DFT results

formula  space group  system  functional  remark  result  observed
WMoS2Te2  Cm  2D sheet, 1 ML  PET-OMAD-S+D3(BJ) (machine-learned potential)  -  cleavage energy Ecl 1.08 J/m2  -
Sr2FeH6(111) surface  Fm-3m  8.6 Å thick film  TPSS  doubtful  ionization energy 2.34 eV  -
ZrSi2  Cmcm  neutral B interstitial, 30-atom cell, Si-rich  DFT (LDA)  doubtful: it includes the strain energy of another functional's geometry  formation energy 2.37 eV  -
Cd2AsCl  P3m1  (11-20) surface, 4.5 Å film  DFT-PBE  -  γ_surf 0.08 J/m2  -
SnGe2Te3  Cm  substitutional In impurity at the Sn site, on 1 of 4 sublattice sites  DFT (r2SCAN)  -  theoretical widest gap in the density of states around EF 0.265 eV; theoretical energy of the lowest unoccupied state relative to the highest occupied state 0.000 eV  -
Zr3NbC4  R-3m  neutral interstitial C, cell size N_atoms = 32  DFT-PBEsol  -  largest atomic shift in the host crystal 0.345 Å  -
RuPdGe2  P2_1  -  SevenNet-0 (machine-learned potential)  -  heat of formation -0.39 eV per atom  -
CoSbS  P2_13  neutral interstitial S, 24-site supercell, all Δμ = 0 relative to the elemental phases  DFT (LDA)  doubtful: it includes the strain energy of another functional's geometry  formation energy 2.07 eV  -
WO3  P4/nmm  Nb substituting for W, 25% Nb  DFT-PBEsol  doubtful  theoretical widest gap in the density of states around EF 1.063 eV  undoped WO3 (P21/c): band gap 2.7 eV (indirect)
InGa4P3As2  Cm  -  DFT-PBEsol  -  heat of formation -0.32 eV per atom  -
Co  -  (110) film, about 9 Å thick, with Fe for the outermost Co  DFT-PBEsol  -  density of states N(E) averaged over approximately EF ± 0.2 eV 1.075 states/eV per atom; DOS spin polarization near EF -70.32 %; largest atomic spin magnetic moment 2.853 Bohr magnetons  -
K2PtH4  I4/mmm  substitutional Ca impurity at the K site, on 1 of 8 sublattice sites  DFT (LDA)  -  theoretical widest gap in the density of states around EF 2.326 eV; theoretical energy of the lowest unoccupied state relative to the highest occupied state 0.000 eV  -
Mg3S2Se  C2/m  (11-20) biaxial strain ε = +2% (a {110} plane of the underlying cubic structure)  DFT (LDA)  -  unit-cell parameter a 6.523 Å; unit cell dimension b 3.653 Å; c 9.226 Å  -
HfTi2V2N5(001) surface  Immm  22.4 Å thick film  DFT-PBE  -  electron work function 2.77 eV  -
NaCl-type ScP(001) surface  -  15.9 Å thick film  BLYP  doubtful: it includes the strain energy of another functional's geometry  γ_surf 0.48 J/m2  -
Pd6GeSi2  P-62m  (10-10) surface, 17.0 Å film  DFT-PBEsol  -  electron work function 4.79 eV  -